Calculated properties

The complex formed by a boron atom occupying a gallium lattice site and the gallium self-interstitial in hexagonal GaN (charge 0, spin 1/2, about Cs symmetry, nucleus: Ga with 3 N at 1.94 to 1.95 Å and 1 B at 2.00 Å, 2.99 Å from the atom with the most spin) was studied in hybrid DFT (HSE06) (remark: the isotropic part lacks core polarization), where its ⁶⁹Ga principal hyperfine coupling constant (smallest in magnitude) equals 659 MHz, its ⁶⁹Ga A-tensor eigenvalue of intermediate magnitude equals 660 MHz and its principal value of A(⁶⁹Ga) with the greatest magnitude equals 797 MHz.
Within hybrid DFT (HSE06), Hf on Ga's site next to Mg on Ga's site in beta-Ga2O3 [C2/m] (charge +1, spin 1/2, on the Ga site with 6 O at a mean 2.00 Å and the Ga site with 6 O at a mean 2.00 Å, about C1 symmetry, nucleus: Ga with 6 O at 1.93 to 2.09 Å, 2.09 Å from the atom with the most spin) (remark: the isotropic part lacks core polarization) is found to have a ⁶⁹Ga principal hyperfine coupling constant (smallest in magnitude) of -40.7 MHz, a ⁶⁹Ga A-tensor eigenvalue of intermediate magnitude of -41.3 MHz and a principal value of A(⁶⁹Ga) with the greatest magnitude of -42.1 MHz.